Simulation summary

WC run on TiIrP (space group F-43m) (remark: without LO-TO splitting) finished: highest-frequency Γ mode without LO–TO splitting = 288 cm-1
r²SCAN run on Al₅P₂AsN₂ (space group I4̄m2) finished: directionally averaged hole effective mass (harmonic mean) = 0.463 m_0
r²SCAN run on B₄PAsSb₂ (space group Pmm2), external pressure of 3 GPa finished: frequency of the lowest Γ-point optical mode (negative values denote imaginary frequencies) = 113.5 cm-1, isotropic average of the lattice thermal conductivity tensor at 300 K = 165.0 W/(m K), isotopically pure lattice thermal conductivity κ_pure at 300 K, averaged over x, y and z = 202.6 W/(m K)
TASK run on rock salt magnesium selenide (space group Fm3̄m), uniaxially strained by -1.5% along [111] finished: calculated smallest direct gap = 5.025 eV [observed: unstrained MgSe (zinc blende, F-43m): band gap = 4.05 eV (300 K)]
r²SCAN run on Ta₂VC₂ (space group R3̄m) finished: (ρλ)_c = 10.56 10⁻¹⁶ Ω m²
MACE-MPA-0 (machine-learned potential) run on RbHSe (rubidium hydrogen selenide) (space group P1̄) finished: average volume per atom = 29 A^3/atom
B1WC run on In₂AlP₂N (space group P3m1) (remark: doubtful: the run may have ended in a false, metastable or unconverged electronic or spin state) finished: calculated smallest direct gap = 0.335 eV
SG4 run on SrMgAg₂In₂ (space group P3̄m1) finished: DOS within ~0.2 eV of EF = 0.427 states/eV per atom
r²SCAN run on Ba₂ZnCd₃Ge₄ (space group C222), with the lattice vectors of Ba₂MgCd₃Ge₄ (remark: without LO-TO splitting) finished: highest-frequency Γ mode without LO–TO splitting = 189 cm-1
r²SCAN run on Ca₂CuNiIn₄ (space group Amm2) (remark: without LO-TO splitting) finished: highest-frequency Γ mode without LO–TO splitting = 190 cm-1
GGA-PBEsol run on CsKBe₂Br₆ (space group Cm), -0.75% (100) biaxial strain (remark: without LO-TO splitting) finished: highest-frequency Γ mode without LO–TO splitting = 545 cm-1
HSE run on BaSbO₃ (space group R3) finished: average volume per atom = 17 A^3/atom
r²SCAN+D3(BJ) run on SrH₂SeS (space group P3m1) finished: crystallographic density Dx = 2.908 g/cc, average distance from each atom to its closest neighbor = 1.722 Å, average S nearest-neighbor distance = 1.343 Å, average Se nearest-neighbor distance = 1.459 Å
mBJ run on ScNaO₂ (space group R3̄m) finished: calculated bandgap energy = 5.8 eV
MS-B86bl run on WC-type tantalum mononitride, -0.75% (101̄0) biaxial strain finished: DOS within ~0.2 eV of EF = 0.030 states/eV per atom, E_strain = 3.312 meV per atom, mean in-plane stress σ∥ (positive = tensile) = -6.146 GPa
GGA-PBEsol run on SrInF6 (space group Fm-3m) (remark: without LO-TO splitting) finished: highest-frequency Γ mode without LO–TO splitting = 510 cm-1
rMS-RPBEl run on Al₂CTe (space group I4̄2d) finished: calculated bandgap energy = 0.9 eV
HSEsol+SOC run on HfTaNbC₃ (space group P3m1), +2.4% (112̄0) biaxial strain finished: calculated bandgap energy = 0.0 eV
SevenNet-0 (machine-learned potential) run on Ni3Al (space group Fm-3m) (remark: without LO-TO splitting) finished: highest-frequency Γ mode without LO–TO splitting = 306 cm-1
GGA-PBEsol run on In₄NAs₂Bi (space group R3m) finished: frequency of the lowest Γ-point optical mode (negative values denote imaginary frequencies) = 20.49 cm-1
rVV10 run on Hg₄At₃Br₅ (space group Cm) finished: incompressibility = 14 GPa
vdW-DF2 run on AlScIn2N4 (space group Cm) (remark: doubtful) finished: directionally averaged hole effective mass (harmonic mean) = 0.747 m_0
PBEsol+D3(BJ) run on CuSnBi (space group F4̄3m), external pressure of 4.5 GPa (remark: without LO-TO splitting) finished: highest-frequency Γ mode without LO–TO splitting = 142 cm-1
GGA-PBEsol run on Ca₃CoC₄ (space group C2/m), -1% (100) biaxial strain finished: frequency of the lowest Γ-point optical mode (negative values denote imaginary frequencies) = 84.35 cm-1